Simulation summary

r2SCAN run on diamond-cubic germanium, Si-Ga pair (Si_{Ge}–Ga_{Ge}), expt. lattice, Q = -1 finished: Ge Bader charge (mean of 3 atoms, 3.0 Å from defect centre) = -0.11 e, Ge Bader charge (mean of 3 atoms, 3.1 Å from defect centre) = -0.09 e, Ge Bader charge (mean of 4 atoms, 4.1 Å from defect centre) = -0.01 e, Ge Bader charge (mean of 5 atoms, 4.2 Å from defect centre) = -0.01 e